In3Ga3AsSb5 in Pmm2, #25
functional: r2SCAN meta-GGA
N(E) within ~0.4 eV of E_F: 0.376 states/eV per atom

intermetallic Y2Al3 in Cmcm, #63
functional: HISS
mean atomic volume: 22.3 Å³ per atom

Al7Sb5As2 in R3m, #160
functional: mTASK
reciprocal of the direction-averaged inverse hole effective mass: 0.306 m_e

beryllium mercury selenide BeHg4Se5 in I-4, #82
functional: GGA-PBEsol
modulus of rigidity (Hill average): 18.57 GPa
polycrystalline Young's modulus (Hill): 50.13 GPa
elastic stiffness constant C11: 74.64 GPa
elastic stiffness constant C12: 42.14 GPa
elastic stiffness constant C13: 48.57 GPa
elastic stiffness constant C33: 71.69 GPa